{"compound": "GaP", "space_group": "F-43m", "system": "Mg on Ga's site at the P core of the Lomer edge dislocation, Burgers vector 1/2⟨110⟩, line along ⟨110⟩, glide plane (001), core structure: 5/7 ring, one defect per 15.4 Å of line", "method": "r2SCAN meta-GGA", "remark": "this method missed its lab check in Si; includes the potential of a charged line, which depends on the cell; the crystal between the cell's cores is strongly sheared", "defect–dislocation interaction energy at defect charge q = -1, with attraction counted as positive [eV]": 1.36}
{"compound": "GaSb", "space_group": "F-43m", "system": "Fe on Ga's site at the Sb core of the 90° Shockley partial, Burgers vector 1/6⟨112⟩, line along ⟨110⟩, glide plane (111), core structure: glide set, with the double-period reconstruction, one defect per 17.3 Å of line", "method": "HSE06 on r2SCAN geometries", "remark": "the same calculation in r2SCAN missed its lab check in Si; one charge is missing in this method; includes the potential of a charged line, which depends on the cell; an electronic state is unsure", "dislocation binding energy for a Fermi level 0.1 eV above the valence band maximum, positive if attractive [eV]": 0.62, "dislocation binding energy for a Fermi level 0.58 eV above the valence band maximum, positive if attractive [eV]": 0.62}
{"compound": "cubic Ag (silver)", "space_group": "#225", "system": "interstitial S at the 1/2⟨110⟩ edge dislocation, 1/2⟨110⟩(111) slip system, dislocation line along ⟨112⟩, one defect every 9.9 Å along the dislocation", "method": "DFT (PBEsol)", "remark": "the same calculation in r2SCAN missed its lab check", "binding energy to the dislocation (positive = attractive) [eV]": 1.19}
{"compound": "Si", "space_group": "Fd-3m", "system": "interstitial F at the Frank partial of vacancy type, Burgers vector 1/3⟨111⟩, line along ⟨110⟩, fault plane (111), core structure: 5/7 ring, with every atom fourfold, one defect per 15.4 Å of line", "method": "r2SCAN meta-GGA", "remark": "this method missed its lab check", "defect–dislocation interaction energy at defect charge q = +1, with attraction counted as positive [eV]": 1.21, "defect–dislocation interaction energy at defect charge q = -1, with attraction counted as positive [eV]": 1.32}